DFT results

Crystal & Space group & Functional & Remark & Formation energy [eV/atom] \\
\hline
cubic ScHfAl$_{4}$ & F$\bar{4}$3m & DFT-PBEsol & - & -0.5 \\
rhombohedral Pb$_{3}$Ge$_{12}$Si & R3m & SCAN & doubtful: it includes the strain energy of another functional's geometry & 0.2 \\
triclinic Cd$_{2}$SnPbAs$_{2}$Sb$_{2}$ & P1 & DFT-PBEsol & - & 0.0 \\
tetragonal ordered Sn$_{0.5}$Ge$_{0.5}$O$_{2}$ & I$\bar{4}$ & vdW-DF2 & - & -1.5 \\
rhombohedral In$_{13}$C$_{2}$ & R$\bar{3}$m & DFT-HSE06 & - & 0.4 \\
tetragonal LaMnSiN & P4/nmm & BEEF-vdW & - & -0.9 \\
orthorhombic Co$_{5}$Ni$_{3}$Pt$_{2}$ & Amm2 & DFT-HSE06 & doubtful: it includes the strain energy of another functional's geometry & -0.2 \\
monoclinic Ca$_{3}$MgGe$_{6}$ & Pm & DFT-HSE06 & - & -0.2 \\
trigonal Cd$_{3}$Zn$_{3}$SSe$_{5}$ & P3m1 & DFT-HSE06 & - & -0.8 \\
monoclinic ordered PbHg$_{0.5}$Zn$_{0.5}$Se$_{2}$ & Pm & PET-OMat-S (machine-learned potential) & - & -0.4 \\
ScIn2Se4 & R-3m & rev-vdW-DF2 & - & -0.9 \\
triclinic BiSb$_{3}$P$_{4}$Se$_{4}$ & P1 & rVV10 & - & 0.0 \\
rhombohedral Pb$_{3}$Si$_{4}$C$_{3}$ & R3m & SCAN+rVV10 & doubtful: it includes the strain energy of another functional's geometry & 0.8 \\
tetragonal Sc$_{2}$FeAl$_{4}$Si$_{2}$ & I4/mmm & DFT-PBEsol & - & -0.5 \\
Ge4SnS4Te & R3m & rVV10 & doubtful: it includes the strain energy of another functional's geometry & -0.3 \\
hexagonal Ti$_{3}$Ni$_{13}$ & P$\bar{6}$m2 & DFT-r2SCAN & doubtful: it includes the strain energy of another functional's geometry & -0.3 \\
rhombohedral Mg$_{2}$IrCuO$_{6}$ & R3 & DFT-r2SCAN & - & -1.6 \\
tetragonal HfTiSi & P4/nmm & mBEEF & - & -0.4 \\
cubic NiAgAl$_{2}$ & Fm$\bar{3}$m & DFT-PBEsol & - & -0.3 \\
tetragonal Pb$_{4}$GeS$_{5}$ & I4 & mBEEF & doubtful: it includes the strain energy of another functional's geometry & -0.5 \\
cubic Cs$_{2}$TaBr$_{6}$ & Fm$\bar{3}$m & DFT-PBEsol & - & -1.5 \\
ZrGe & P63/mmc & DFT-r2SCAN & - & -0.7 \\
CoAsO4 & Pnc2 & r²SCAN+rVV10 & - & -1.4 \\
monoclinic AuAg$_{2}$In$_{4}$ & C2/m & DFT-PBEsol & - & -0.1 \\
monoclinic BeMg$_{2}$Zn$_{2}$SeTe$_{4}$ & Cm & DFT-PBEsol & - & -0.6 \\
triclinic C$_{18}$H$_{12}$F$_{4}$ & P$\bar{1}$ & r²SCAN+rVV10 & - & -0.3 \\
monoclinic PtCd$_{2}$Ag$_{2}$ & Cm & PET-OMAD-S (machine-learned potential) & - & -0.1 \\
hexagonal LaHgPb & P6$_{3}$mc & OFR2 & doubtful: it includes the strain energy of another functional's geometry & -0.5 \\
rhombohedral Ca$_{3}$SiN$_{3}$ & R$\bar{3}$ & BLYP & doubtful: it includes the strain energy of another functional's geometry & -1.1 \\
monoclinic Se$_{2}$I & C2/m & r²SCAN+D3(BJ) & - & -0.1 \\
orthorhombic Zr$_{3}$Pd$_{4}$Si$_{4}$ & Immm & OFR2 & doubtful: it includes the strain energy of another functional's geometry & -0.9 \\
tetragonal Zr$_{3}$W$_{2}$ & I4/mmm & DFT-r2SCAN & - & 0.2 \\